Simulation summary

Within PBEsol on HSE06 geometries, a Fe_Al center in aluminum nitride AlN (charge 0, spin 5/2, about C3v symmetry, nucleus: Al with 4 N at 1.88 to 1.90 Å, 3.12 Å from the atom with the most spin, mean of 9 alike) is found to have a ²⁷Al nuclear quadrupole coupling constant (NQCC) of 1.72 MHz and a site spin magnetisation (Voronoi-cell integration) of 0.015 electrons.